DFT results

DFT-PBE gives Na₂SeO [P-6m2, #187] a hole mass (harmonic mean over directions) of 0.656 m_e.
DFT-r2SCAN predicts that thortveitite-type magnesium diarsenate (-2% uniaxial strain along [100]) has a hole mass (harmonic mean over directions) of 1.475 m_e, an energy relative to the unstrained cell of 1.927 meV/atom and a uniaxial stress, positive in tension of -2.362 GPa.
DFT-PBEsol gives Zn₂Sn₂P₃As [C2, #5] (+2% biaxial strain in the (010) plane, other dimensions held) a hole mass (harmonic mean over directions) of 0.093 m_e, an energy relative to the unstrained cell of 8.215 meV/atom and a mean in-plane stress, positive in tension of 2.888 GPa.
DFT-r2SCAN predicts that NaCu2Br3 [Cmcm] (remark: doubtful) has a hole mass (harmonic mean over directions) of 2.622 m_e.